Simulation summary

crystal; space group; system; method; result
Sr2Pb4O4BrCl3; P1; -2% biaxial strain in the (001) plane; LDA; calculated Eg^dir 2.244 eV
CsRbH2; P4/mmm; -1.2% biaxial strain in the (110) plane; GW (G₀W₀@PBE); calculated Eg^dir 4.818 eV
CsKIn2O2; Cm; -; B1WC; calculated Eg^dir 2.066 eV
Hg3AsCl3; Pm; -; HSE06; "calculated Eg^dir 1.180 eV; hole conductivity effective mass (directional harmonic mean) 0.191 mₑ"